DFT results

Compound, Space group, System, Theory, Result
Ti₂BN, "Cmcm, no. 63", "(001) facet, 6.0 Å slab", HSE06, DOS within ~0.2 eV of E_F 0.288 states/eV per atom
Y₃Pd₃Si₂Ge, "P6̄2m, no. 189", -, PET-OMat-S (machine-learned potential), VRH shear modulus G 47.55 GPa; aggregate Young's modulus Y (VRH) 123.6 GPa; elastic stiffness c11 152.2 GPa; elastic stiffness c12 69.92 GPa; elastic stiffness c13 80.45 GPa; elastic stiffness c33 160.8 GPa